Within DFT-r2SCAN, the (110) Hf2VPt surface (No. 123) (9.2 Å film) is found to have a net moment of 0.63 μB per atom. Within LDA+U, RbKNaCuF6 (No. 216) is found to have a net moment of 0.20 μB per atom. Within DFT-r2SCAN, the (100) surface of Cs2MoOBr5 (I4mm) (15.0 Å film) is found to have a net moment of 0.11 μB per atom. the (11-20) BaScIrO6 surface (No. 149) (8.0 Å film) was studied in DFT-PBEsol, where its net moment equals 0.08 μB per atom. Co4Pt5Cu (P4/mmm) was studied in DFT-PBEsol, where its net moment equals 0.92 μB per atom. Within AM05, MnRu2RhGa2 (No. 12) (remark: not the ground state) is found to have a net moment of 0.50 μB per atom. Within DFT (LDA), the (100) surface of Np2Pd2In (P4/mbm) (3.8 Å film) (remark: not the ground state) is found to have a net moment of 1.71 μB per atom. Within HSEsol, the (010) FeNi5 surface (No. 65) (10.4 Å film) (remark: doubtful: the run may have ended in a false, metastable or unconverged electronic or spin state) is found to have a net moment of 1.14 μB per atom. Within PBEsol+SOC, ZnCoTe2O6 (No. 14) is found to have a net moment of 0.30 μB per atom. MnTa2S6 (C2/m) was studied in DFT (LDA), where its net moment equals 0.13 μB per atom. the (001) Fe4B3 surface (No. 15) (7.4 Å film) was studied in DFT-PBEsol, where its net moment equals 0.88 μB per atom. the (110) Ir5Rh4Co surface (No. 123) (7.6 Å film) was studied in DFT-r2SCAN, where its net moment equals 0.42 μB per atom. Within DFT-HSE06, the (10-10) surface of CdCo2F6 (P-31m) (9.0 Å film) is found to have a net moment of 0.67 μB per atom. Within DFT-r2SCAN, Rb3NiO2 (No. 136) is found to have a net moment of 0.17 μB per atom. the (11-20) FrCrSe2 surface (No. 160) (7.7 Å film) was studied in revTPSS, where its net moment equals 0.75 μB per atom. the (110) MnFe2PdNi2 surface (No. 123) (7.4 Å film) was studied in BEEF-vdW, where its net moment equals 1.87 μB per atom. Pd3NiCu2 (P4/mmm) was studied in DFT-HSE06, where its net moment equals 0.24 μB per atom. the (100) Ba2TbNbO6 surface (No. 87) (8.9 Å film) was studied in DFT-PBEsol, where its net moment equals 0.60 μB per atom. the (100) TaCo3 surface (No. 139) (7.2 Å film) was studied in BEEF-vdW, where its net moment equals 0.61 μB per atom. NbCr2Mn3Ru6 (C2/m) was studied in DFT (LDA), where its net moment equals 1.09 μB per atom. the (0001) MnIr2Al4 surface (No. 166) (20.1 Å film) was studied in DFT-HSE06, where its net moment equals 0.50 μB per atom. the (001) Fe8Al2Si surface (No. 12) (5.3 Å film) was studied in DFT-PBEsol, where its net moment equals 1.62 μB per atom. Within DFT-r2SCAN, the (0001) surface of SmOF (R-3m) (12.8 Å film) is found to have a net moment of 1.67 μB per atom. the (010) Y2CoSi2 surface (No. 12) (6.1 Å film) was studied in DFT-HSE06, where its net moment equals 0.29 μB per atom.